Simulation summary

## 3C-SiC (F4̄3m, cubic), Cl-for-C substitution, charge +1, no free-carrier scattering, 1e20 defects/cm³
PBEsol (partly with r2SCAN force constants) + T-matrix and Boltzmann transport results
remark: the same calculation in r2SCAN missed its lab check on dopants that give free carriers; the defect's scattering is probably a little low; may not be converged in the phonon mesh; from a small supercell, whose images affect the defect strongly
lattice thermal conductivity at 300 K with defect scattering from force-constant changes only: 242 W/m·K